First-principles data

C13H15Cl2NO3Ru in P-1, No. 2 by r2SCAN+rVV10 -> principal component of the electric field gradient at the nitrogen site -3.88 ×10²¹ V/m², EFG asymmetry (N) 0.75, absolute value of eQV_zz/h at the nitrogen nucleus 1.92 MHz, highest N NQR frequency 1.80 MHz, principal component of the electric field gradient at the ruthenium site 8.51 ×10²¹ V/m², EFG asymmetry (Ru) 0.41
PbZnNiO4 in Imma, No. 74 by r2SCAN+U -> principal component of the electric field gradient at the nickel site 0.24 ×10²¹ V/m², EFG asymmetry (Ni) 0.95, absolute value of eQV_zz/h at the nickel nucleus 0.956 MHz, highest Ni NQR frequency 0.544 MHz
BaNiIrCu in R3m by r2SCAN -> principal component of the electric field gradient at the barium site -18.5 ×10²¹ V/m², EFG asymmetry (Ba) 0.00, absolute value of eQV_zz/h at the barium nucleus 106 MHz, highest Ba NQR frequency 52.8 MHz, principal component of the electric field gradient at the nickel site -7.67 ×10²¹ V/m², EFG asymmetry (Ni) 0.00
Mg3CuGa3Ge2 in P-62m, No. 189 by r2SCAN -> principal component of the electric field gradient at the germanium site -6.57 ×10²¹ V/m², EFG asymmetry (Ge) 0.00, absolute value of eQV_zz/h at the germanium nucleus 31.2 MHz, highest Ge NQR frequency 5.19 MHz
LaTi(PO4)2 in C2, No. 5 by r2SCAN+U -> principal component of the electric field gradient at the lanthanum site -16.2 ×10²¹ V/m², EFG asymmetry (La) 0.13, absolute value of eQV_zz/h at the lanthanum nucleus 80.5 MHz, highest La NQR frequency 17.2 MHz, principal component of the electric field gradient at the titanium site -3.90 ×10²¹ V/m², EFG asymmetry (Ti) 0.90
Sr2MgAu2Zn in Ibam by r2SCAN -> principal component of the electric field gradient at the strontium site 1.79 ×10²¹ V/m², EFG asymmetry (Sr) 0.15, absolute value of eQV_zz/h at the strontium nucleus 13.2 MHz, highest Sr NQR frequency 2.19 MHz, principal component of the electric field gradient at the magnesium site -0.35 ×10²¹ V/m², EFG asymmetry (Mg) 0.55
HfZr2Mn9 in P3m1, No. 156 by r2SCAN -> principal component of the electric field gradient at the hafnium site -4.03 ×10²¹ V/m², EFG asymmetry (Hf) 0.24, absolute value of eQV_zz/h at the hafnium nucleus 329 MHz, highest Hf NQR frequency 70.0 MHz
Ba2Zn2Bi3 in Cmcm, No. 63 by r2SCAN+rVV10 -> principal component of the electric field gradient at the zinc site -4.12 ×10²¹ V/m², EFG asymmetry (Zn) 0.90, absolute value of eQV_zz/h at the zinc nucleus 12.2 MHz, highest Zn NQR frequency 3.27 MHz